DFT results

According to DFT (PBEsol), monoclinic LiSc<sub>2</sub>OsO<sub>6</sub> (P2<sub>1</sub>/c, monoclinic) has an average of the 8 shortest interatomic distances from the Sc site of 2.320 angstrom.

According to r2SCAN meta-GGA, monoclinic Sc<sub>3</sub>ZrRu<sub>4</sub> (C2/m, monoclinic) has an average of the 8 shortest interatomic distances from the Sc site of 2.781 angstrom.